## ordered Hf₀.₂₅Ti₀.₇₅Br₂.₅I₀.₅ (#8)
SevenNet-0 (machine-learned potential) results
remark: doubtful: it includes the strain energy of another functional's geometry
ΔE_mix vs. Amm2 Ti₂Br₅I and Amm2 Hf₂Br₅I: -18.94 meV atom⁻¹